* Cd4TeS2Se in Cm: Stillinger-Weber (force field) transverse elastic wave velocity in the polycrystal 2.400 km/s, Debye characteristic temperature from elastic data 262.6 K
* In2 Mg1 N6 Si2 Zn1 in P1: PET-MAD-S 1.6 (machine-learned potential) transverse elastic wave velocity in the polycrystal 4.109 km/s, Debye characteristic temperature from elastic data 595.5 K
* MnV3Cr3Ru in Pmmm: PBEsol transverse elastic wave velocity in the polycrystal 3.887 km/s, Debye characteristic temperature from elastic data 565.9 K
* Sc4NiPt3Se14 in R-3m: PET-OMat-S (machine-learned potential) transverse elastic wave velocity in the polycrystal 2.184 km/s, Debye characteristic temperature from elastic data 259.7 K
* C3 Co6 In2 Mg1 Ru3 in C2/m: PET-OMat-S (machine-learned potential) transverse elastic wave velocity in the polycrystal 3.588 km/s, Debye characteristic temperature from elastic data 518.6 K
* intermetallic Ta6Mo3W2Co in Immm: PET-OMat-S (machine-learned potential) transverse elastic wave velocity in the polycrystal 2.297 km/s, Debye characteristic temperature from elastic data 301.2 K
* yttrium aluminum gallium oxide Y4Al3GaO12 in P-1: MACE-MPA-0+D3(BJ) (machine-learned potential) transverse elastic wave velocity in the polycrystal 4.428 km/s, Debye characteristic temperature from elastic data 669.3 K
* Al6 As2 N1 P3 in Pm: GFN1-xTB (tight binding) transverse elastic wave velocity in the polycrystal 3.351 km/s, Debye characteristic temperature from elastic data 411.6 K
* intermetallic Mn4FeNi5 in P2/m: MACE-MPA-0 (machine-learned potential) transverse elastic wave velocity in the polycrystal 2.946 km/s, Debye characteristic temperature from elastic data 438.7 K
* Sr6N2BiSb in Fm-3m: PET-MAD-S 1.6 (machine-learned potential) transverse elastic wave velocity in the polycrystal 2.674 km/s, Debye characteristic temperature from elastic data 288.9 K
* Rh6SnPb in Cmmm: r2SCAN transverse elastic wave velocity in the polycrystal 2.463 km/s, Debye characteristic temperature from elastic data 330.5 K
* Hg2 Mg2 Se3 Te1 in Pm: PET-OMAD-S (machine-learned potential) transverse elastic wave velocity in the polycrystal 1.480 km/s, Debye characteristic temperature from elastic data 161.7 K
* intermetallic Ir5Pt3Ni2 in Cm: SevenNet-l3i5 (machine-learned potential) transverse elastic wave velocity in the polycrystal 2.151 km/s, Debye characteristic temperature from elastic data 295.7 K
* intermetallic Lu3NiPd2Pb3 in P-6: SevenNet-l3i5 (machine-learned potential) transverse elastic wave velocity in the polycrystal 1.321 km/s, Debye characteristic temperature from elastic data 159.4 K
* SnPb3O8 in Pm: MACE-MPA-0 (machine-learned potential) transverse elastic wave velocity in the polycrystal 2.095 km/s, Debye characteristic temperature from elastic data 293.6 K
* intermetallic Pd3PtNi6 in Pm: MACE-MPA-0 (machine-learned potential) transverse elastic wave velocity in the polycrystal 2.400 km/s, Debye characteristic temperature from elastic data 342.5 K